Calculated properties

compound; space group; case; theory; remark; result
PtAg7; Fm-3m; neutral N interstitial, 32-atom cell, Pt-rich; DFT-PBEsol; doubtful; defect formation enthalpy ΔH_f 2.99 eV
zinc-blende BeTe; -; palladium substituting for beryllium (Pd_{Be}), site fraction 1/27; DFT (r2SCAN); -; maximum local spin moment 0.586 μB
AlGaSc₃N₅(010) surface; Imm2, #44; 8.8-Å-thick slab; hybrid DFT (HSE06); -; EA 2.57 eV
MnMg₂CaSe₄; Fmmm, #69; neutral vacant manganese site (Va_{Mn}), 32-atom host supercell; DFT (LDA); -; "total magnetic moment per cell 3 μB; maximum local spin moment 4.625 μB"
Zr₂MgAs₂; P4/mbm, #127; -; DFT-PBEsol; -; "density of states within about 0.2 eV of the Fermi energy 0.543 states/eV per atom; Hill shear modulus 52.28 GPa; Hill-averaged Young's modulus 135.5 GPa; elastic constant C11 137.1 GPa; elastic constant C12 104.3 GPa; elastic constant C13 74.25 GPa"
Zn₂CdO₃(100) surface; I4̄m2, #119; 6.6-Å-thick slab; hybrid DFT (HSE06); -; EA 4.26 eV
Bi₂SeO₆; Ccce, #68; -; SevenNet-0 (machine-learned potential); -; cell volume per atom 14.4 Å³ per atom
B20 AlPt; P2₁3, #198; manganese substituting for platinum (Mn_{Pt}), Mn doping level: 6.25%; DFT-PBEsol; -; "density of states within about 0.4 eV of the Fermi energy 0.240 states/eV per atom; spin polarization near the Fermi level -39.80 %; total magnetic moment per cell 3.675 μB; maximum local spin moment 3.226 μB"
Mo₂NbTaC₄; Cm, #8; -; DFT (r2SCAN); -; cell volume per atom 10.9 Å³ per atom
AlV₂C MAX phase; P6₃/mmc, #194; chromium substituting for vanadium (Cr_{V}), site fraction 1/16; mBEEF; doubtful: it includes the strain energy of another functional's geometry; substitution energy E_sub 1.22 eV
CuPdHf₂(110) surface; P4/mmm, #123; 4.6-Å-thick slab; r2SCAN+SOC; -; vacuum work function 4.02 eV
GaIrZr₄; I422, #97; neutral zirconium antisite on the iridium site (Zr_{Ir}), 24-atom host supercell; LAK; -; density of states within about 0.4 eV of the Fermi energy 0.951 states/eV per atom